{"formula": "BS2", "sg": "Cm", "xc": "r²SCAN with independent particles and HSE06's gap, at 589 nm", "birefringence Δn at 589 nm for a photon energy below the direct gap": 0.756, "refractive index at 589 nm (for photon energies below the direct gap)": 2.12}
{"formula": "NaAlBr4", "sg": "I4_1/a", "xc": "r²SCAN+rVV10", "mean atomic volume [Å³/atom]": 29.3}
{"formula": "ICl", "sg": "P21/c", "xc": "rev-vdW-DF2", "magnetization M [μ_B/atom]": 0.00}
{"formula": "K2CoCuH6", "sg": "Fm-3m", "xc": "r²SCAN", "magnetization M [μ_B/atom]": 0.00}
{"formula": "La2InBi4", "sg": "P-4m2", "xc": "isotropic Eliashberg theory in PBEsol", "isotropic Eliashberg Tc [K]": 0.0}
{"formula": "Nb2SiI2", "sg": "P-3m1", "xc": "the learned potential PET-MAD, at its own relaxed structure and not DFT's", "volume V after geometry optimisation with a machine-learned force field [Å³/atom]": 25.50, "E_f (MLIP energies, MLIP-relaxed geometries) [eV per atom]": -0.442, "machine-learned force field energy above the hull of competing phases at MLFF-optimised geometries [meV atom⁻¹]": 230}
{"formula": "Ba2CuPO", "sg": "P63/mmc", "xc": "HSE06", "calculated direct gap Eg^dir [eV]": 1.23}
{"formula": "La3AgSiS7", "sg": "P63", "xc": "HSE06", "calculated direct gap Eg^dir [eV]": 2.93}
{"formula": "Mg4Pt5ZnGe5", "sg": "I-4", "case": "wavelength: 633, thickness: 10", "xc": "PBEsol, from the optical spectrum", "free-carrier plasma frequency ωp [eV]": 6.07}
{"formula": "KBeBr3", "sg": "Immm", "xc": "r²SCAN+rVV10", "formation energy [eV per atom]": -1.49}
{"formula": "ZrTe", "sg": "P-6m2", "xc": "r²SCAN", "magnetization M [μ_B/atom]": 0.00}
{"formula": "Tl2CdInTe5", "sg": "Imm2", "xc": "r²SCAN+rVV10, from the optical spectrum", "free-carrier plasma frequency ωp [eV]": 3.99}
{"formula": "Rb2SeI2Br4", "sg": "I4/m", "xc": "r²SCAN+rVV10", "static εr": 9.1}
{"formula": "Os2BeSi", "sg": "Fm-3m", "xc": "r²SCAN", "current spin polarization (I_maj − I_min)/(I_maj + I_min) [%]": 0.0, "minimum plasma frequency over all directions [eV]": 8.93, "maximum directional plasma frequency ωp,max [eV]": 8.93, "ρλ product [10⁻¹⁶ Ω m²]": 5.4, "minimum ρλ over the transport axes [10⁻¹⁶ Ω m²]": 5.4, "resistivity–mean free path product along the least favorable axis [10⁻¹⁶ Ω m²]": 5.4}
{"formula": "RbAlF4", "sg": "Amm2", "xc": "r²SCAN", "formation energy [eV per atom]": -3.62}
{"formula": "ZnGeP2", "sg": "Pmc21", "xc": "r²SCAN", "crystallographic density Dx [g/cc]": 4.17, "energy above the convex hull of competing phases [meV atom⁻¹]": 25, "atomisation energy per atom [eV per atom]": 3.30, "expt.": "ZnGeP2 (chalcopyrite, I-42d): density = 4.17 g/cm³"}
{"formula": "NaBeF3", "sg": "Cc", "xc": "r²SCAN", "ε∞": 1.67}
{"formula": "BiBr3", "sg": "R-3", "xc": "r²SCAN+rVV10", "formation energy [eV per atom]": -0.82, "expt.": "BiBr3 (P21/c): formation enthalpy = -63 kcal/mol, or -0.683 eV/atom (298 K)"}
{"formula": "Li6NiZn2Si3", "sg": "Imm2", "xc": "r²SCAN", "crystallographic density Dx [g/cc]": 3.44, "energy above the convex hull of competing phases [meV atom⁻¹]": 23, "atomisation energy per atom [eV per atom]": 2.91, "electronic density of states at the Fermi level N(EF) [per eV per atom]": 0.22}
{"formula": "Pd4Be3", "sg": "I4/mmm", "xc": "r²SCAN", "magnetization M [μ_B/atom]": 0.00}
{"formula": "Pt8Si", "sg": "Cmmm", "xc": "PBEsol", "formation energy [eV per atom]": -0.23}
{"formula": "BaAu4Cd2", "sg": "I4/mmm", "xc": "PBEsol, quasi-harmonic to first order", "PBEsol coefficient of linear thermal expansion (CLTE) at 300 K, averaged over the three axes [10⁻⁶/K]": 21.3, "PBEsol Grüneisen parameter γ at 300 K": 2.82, "thermal pressure coefficient αK_T at 300 K (PBEsol) [MPa/K]": 5.46}
{"formula": "CaInF3", "sg": "R3m", "xc": "r²SCAN", "calculated direct gap Eg^dir [eV]": 3.80}
{"formula": "Tc3O8F5", "sg": "P-1", "xc": "r²SCAN+rVV10", "mean atomic volume [Å³/atom]": 12.8}